DFT results

Calculations on V_Ni⁰ (site 3 of 4) in tetragonal Ni9PdPt2 (P4/mmm) (48-atom cell, from the pure elements) with PBEsol yield a formation energy E_f of 1.5 eV.
With LDA, we obtain for the (11-20) surface of TaGe2 (P6222) (6.6 Å film) an electronic DOS in a window of about ±0.2 eV centered on the Fermi energy of 0.492 states/eV per atom.